Simulation summary

DFT-r2SCAN predicts that ZrPdSn in Pnma, #62 has an electrons per atom (filled shells, Zr 4d) of 3.0, a band centre from the Fermi level (filled shells, Zr 4d) of -2.06 eV, an electrons per atom (filled shells, Pd 4d) of 9.3, a band centre from the Fermi level (filled shells, Pd 4d) of -3.53 eV, an electrons per atom (filled shells, Sn 5s) of 1.3 and a band centre from the Fermi level (filled shells, Sn 5s) of -8.17 eV.